tetragonal Y<sub>4</sub>SiS<sub>3</sub> (I4/mmm) by DFT-r2SCAN => formation energy -2.00 eV/atom
tetragonal PrScSi (I4/mmm) by DFT-r2SCAN => formation energy -0.70 eV/atom
Ti3Ir2Zn2 (Cmmm) by DFT-r2SCAN => formation energy -0.57 eV/atom
BaLaFe2O6 (P4/mmm) by r2SCAN+U => formation energy -2.52 eV/atom
tetragonal LaRhGa (P4/nmm) by DFT-r2SCAN => formation energy -0.84 eV/atom
cubic Sr<sub>3</sub>Rh<sub>4</sub>Bi<sub>4</sub> (I-43m) by r2SCAN+rVV10 => formation energy -0.50 eV/atom
tetragonal SrCa<sub>2</sub>Cu<sub>2</sub> (P4/mbm) by DFT-r2SCAN => formation energy 0.00 eV/atom
monoclinic NaAg<sub>2</sub>AuCl<sub>8</sub> (P2/m) by r2SCAN+rVV10 => formation energy -0.79 eV/atom
hexagonal Mg<sub>3</sub>N<sub>2</sub> (P6<sub>3</sub>/mmc) by DFT-r2SCAN => formation energy -0.85 eV/atom [lab value: Mg3N2 (cubic, Ia-3): formation enthalpy -461 kJ/mol]
cubic ScMgZnAl (F-43m) by DFT-r2SCAN => formation energy -0.27 eV/atom
orthorhombic TiMn<sub>5</sub>Rh<sub>6</sub> (Cmmm) by DFT-r2SCAN => formation energy -0.56 eV/atom
rhombohedral Rb<sub>2</sub>Mg<sub>3</sub>PaF<sub>12</sub> (R-3m) by DFT-r2SCAN => formation energy -3.73 eV/atom